Simulation summary

Formula, Space group, Functional, Remark, Highest Γ-point phonon frequency [cm^-1]
Tl₂Ga₄Te₉, P4/m, DFT-r2SCAN, without LO-TO splitting, 229
AgHg₃Ti₃NbO₁₂, R3, r2SCANh, without LO-TO splitting, 811
HfSi₂O₆, C2/c, DFT-r2SCAN, without LO-TO splitting, 1114
Cr2O3, R-3c, r2SCAN+U, without LO-TO splitting, 678